First-principles data

PBE0-D3(BJ)/SMD//B3LYP-D4 with 12 explicit outer waters run on the aqueous equilibrium [Ba(H2O)9]²⁺ + C2H3O2⁻ ⇌ [Ba(C2H3O2)(H2O)8]⁺ + H2O, ligand, in any protonation state: acetate (remark: the same calculation in ωB97M-V/SMD missed its lab check; the method's mean absolute error on like measurements is 3.3 log units) finished: log10 of the binding constant at 25 °C = 4.0